Simulation summary

Compound  Symmetry  System  Theory  Remark  Result
SrCuO2  Cmcm  W substituting for Cu, 1 in 8  AM05  doubtful: it includes the strain energy of another functional's geometry  ΔE_sub -1.04 eV
Ti5MnIr6  P2/m  -  PBEsol+DMFT  not the ground state  maximum long-time d-shell magnetic moment in the paramagnetic phase 3.423 Bohr magnetons; highest instantaneous on-site magnetic moment of the d electrons 3.616 Bohr magnetons
Sr2Ni4SnAs3  #115  Bi atom occupying a Sn lattice site, 1 in every 4 substituted  DFT (PBEsol)  -  ΔE_sub 0.64 eV
strontium dioxide  #71  (001) surface plane, 9.7 Å thick film  MACE-MPA-0 (machine-learned potential)  -  surface energy σ 0.61 J m-2
NbW3Pt2Al6  #160  -  DFT (r2SCAN)  -  V/N 14.9 A^3/atom
RbMgAgTe2  -  (100) film, about 9 Å thick, with Se for the outermost Te  DFT (r2SCAN)  -  electron affinity χ 2.46 eV
HoSF  P4/nmm  (100) surface, 3.7 Å film  HSE12s  -  magnetic moment per atom 1.33 μB per atom
Sc4STe5  C2/m  (100) surface, 8.4 Å film  DFT (PBEsol)  -  work function 4.71 eV
hexagonal uranous-uranic oxide  -  (10-10) surface plane, 11.7 Å thick film  DFT (r2SCAN)  doubtful: it includes the strain energy of another functional's geometry  surface energy σ 0.82 J m-2
CdInPSe  #160  -  r²SCAN+D4  -  E_form -0.54 eV per atom
BiSbSe2Te  P21/m  sheet, 1 layer  LAK  doubtful: it includes the strain energy of another functional's geometry  E_form -0.12 eV per atom
Ti2In5  #127  Tl atom occupying an In lattice site (site 1 of 2), 1 in every 20 substituted  DFT (r2SCAN)  -  ΔE_sub 0.54 eV
TiCo3  #139  (100) surface plane, 3.6 Å thick film  TASK  doubtful  work function 3.46 eV
Ba3SrNb2O9  #164  Cl atom occupying an O lattice site (6-fold site), 1 in every 18 substituted  DFT (LDA)  doubtful  total magnetic moment per cell 0.037 Bohr magnetons; highest spin moment of any atom 0.011 Bohr magnetons
MnCo2Sn  #123  neutral Mn monovacancy, cell size N_atoms = 32  DFT (r2SCAN)  doubtful  total magnetic moment per cell 40.85 Bohr magnetons
Hf5CN4  #12  (110) surface plane, 12.1 Å thick film  DFT (LDA)  doubtful: it includes the strain energy of another functional's geometry  surface energy σ 3.34 J m-2
Ti2Si  #157  neutral H interstitial, Si-rich environment, 27 atoms per supercell  hybrid DFT (HSE06)  doubtful: it includes the strain energy of another functional's geometry  formation enthalpy -0.55 eV
HgP2  #164  -  r²SCAN+D3(BJ)  -  cell length a 3.259 Å; cell length c 7.440 Å
Ti2W4CN5  #156  neutral N monovacancy (site 1 of 5), cell size N_atoms = 48  DFT (PBEsol)  -  average DOS within approximately ±0.4 eV of the Fermi level 0.387 states/eV per atom
MgHfPt2Bi2  #122  -  DFT (PBEsol)  -  E_form -0.63 eV per atom
strontium monofluorophosphate  #14  -  DFT (r2SCAN)  -  E_form -3.11 eV per atom
HfZr3NbN5  #8  -  DFT (r2SCAN)  -  average DOS within approximately ±0.4 eV of the Fermi level 0.327 states/eV per atom
α-iron disilicide  -  Ru atom occupying a Si lattice site, 1 in every 16 substituted  MACE-MPA-0 (machine-learned potential)  -  ΔE_sub 0.58 eV
TaNb2W8  #12  -  DFT (r2SCAN)  -  cell length a 16.33 Å; unit-cell parameter b 3.193 Å; cell length c 7.157 Å; theoretical density 16.94 g/cc; average distance from each atom to its closest neighbor 2.751 Å; interaxial angle β in the conventional cell 105.2 deg